[r2SCAN] bulk GaN (P63mc) in which tin occupies 2.78% of the gallium positions (impurity density 1.2×10²¹ cm⁻³), periodic array of neutral dopants, at the undoped r2SCAN lattice, no spin-orbit coupling (remark: the same calculation in HSE06 missed its lab check): rise of the absorption edge (undoped host with as many electrons in rigid bands) = 1.526 eV, optical effective mass (undoped host with as many electrons in rigid bands) = 0.463 m_e, unscreened plasma energy (undoped host with as many electrons in rigid bands) = 1.91 eV
[LAK on r²SCAN geometries] niobium-doped SnO₂ (space group P42/mnm) with 4.17% of the tin substituted (1.1×10²¹ dopant atoms/cm³), periodic array of neutral dopants, at the undoped r2SCAN lattice, no spin-orbit coupling (remark: the same calculation in HSE06 missed its lab check; dopant states pin the Fermi level, so the carrier count is an estimate): rise of the absorption edge (undoped host with as many electrons in rigid bands) = 0.380 eV, optical effective mass (undoped host with as many electrons in rigid bands) = 0.280 m_e, unscreened plasma energy (undoped host with as many electrons in rigid bands) = 0.752 eV
[TASK on r²SCAN geometries] InGaZnO₄ in the R3m structure with 25% Ge occupancy of the Ga positions (dopant density 3.1×10²¹ cm⁻³), crystal with Ga and Zn in separate layers, periodic array of neutral dopants, at the undoped r2SCAN lattice, no spin-orbit coupling (remark: the same calculation in HSE06 missed its lab check): rise of the absorption edge (undoped host with as many electrons in rigid bands) = 1.906 eV, optical effective mass (undoped host with as many electrons in rigid bands) = 0.655 m_e, unscreened plasma energy (undoped host with as many electrons in rigid bands) = 2.54 eV
[HSE06 on r²SCAN geometries] Ge:Bi (Fd-3m, [Bi] = 3.4×10²⁰ cm⁻³, 0.781% of Ge sites), periodic array of neutral dopants, at the undoped r2SCAN lattice, no spin-orbit coupling, conduction band edge taken at L (remark: this method missed its lab check): rise of the absorption edge (undoped host with as many electrons in rigid bands) = 0.358 eV, optical effective mass (undoped host with as many electrons in rigid bands) = 0.146 m_e, unscreened plasma energy (undoped host with as many electrons in rigid bands) = 1.80 eV